Calculations on the reaction Ru(chd)(CO)2* + H2 → Ru(chd)(CO)(H2)* + CO on Ru(chd)(CO)2*-decorated amorphous Ta2O5 (4.7 OH per nm²), made by Ru(chd)(CO)3 → Ru(chd)(CO)2* + CO (1.27 nm² supercell) with r2SCAN+rVV10 (remark: one patch of a glass that a learned potential made; the precursor's own reaction is doubtful; the slab has a lower form) yield a length of the new Ru-H bond in the product of 1.70 Å.
Calculations on the reaction Ru(acac)(CO)2* + H2 → RuH(CO)2* + Hacac on amorphous WO3 with 4.1 OH per nm² (a model of tungsten's native oxide), carrying the product of O-H* + Ru(acac)2(CO)2 → O-Ru(acac)(CO)2* + Hacac (1.46 nm² supercell) with r2SCAN+rVV10 (remark: one patch of a glass that a learned potential made; the precursor's own reaction is doubtful) yield a length of the new Ru-H bond in the product of 1.55 Å.
Calculations on the reaction Ru(C5H5)* + H2 → RuH* + CpH on amorphous Al2O3 (7.2 OH nm⁻²) after the ligand exchange O-H* + RuCp2 → O-Ru(C5H5)* + CpH (1.11 nm² supercell) with r2SCAN+rVV10 (remark: one patch of a glass that a learned potential made; the slab has a lower form) yield a length of the new Ru-H bond in the product of 1.55 Å.